DFT results

Formula & Symmetry & Method & Result \\
\hline
RbAg2SbS4 & P3221 & r²SCAN+rVV10 & energy above hull (E_hull) 6 meV atom⁻¹; E_coh 3.27 eV per atom; calculated density 4.36 g/cm^3; formation energy with SOC -0.481 eV per atom \\
LaNi2In3 & P6/mmm & r2SCAN meta-GGA & mean atoms-in-molecules (AIM) charge on La 1.45 e; mean atoms-in-molecules (AIM) charge on Ni -0.58 e; mean atoms-in-molecules (AIM) charge on In -0.10 e \\
CsSb(PO4)2 & R-3 & r2SCAN meta-GGA & mh (∥ ab) 4.9 m0; mh* along c 2.6 m0 \\
Mg2ZrCo & P4mm & r2SCAN meta-GGA & absorption cross section per particle volume (C_abs/V) for a small sphere immersed in water, 400 to 700 nm 14 μm²/μm³; absorption cross section per particle volume (C_abs/V) for a small sphere immersed in water, 700 to 1350 nm 5.6 μm²/μm³ \\
SrAuIn & P-6m2 & r2SCAN meta-GGA & real dielectric function ε1(633 nm) -10; imaginary relative permittivity (2nk) at 633 nm 14 \\
BaIrGa3 & Pm-3m & r2SCAN meta-GGA & DOS at the Fermi level (SOC included) 0.27 per eV per atom \\
Cs2MnTiSe4 & Fddd & r²SCAN+rVV10 & Vzz at the Cs nucleus 5.29 ×10²¹ V/m²; (Vxx − Vyy)/Vzz at the Cs site 0.60; abs(CQ) for Cs 0.439 MHz; highest-frequency Cs NQR line 0.091 MHz; Vzz at the Mn nucleus -3.28 ×10²¹ V/m²; (Vxx − Vyy)/Vzz at the Mn site 0.25 \\
GaZrMoO6 & P42nm & r²SCAN+U & splitting between the top valence band and the next same-spin band 0.69 eV \\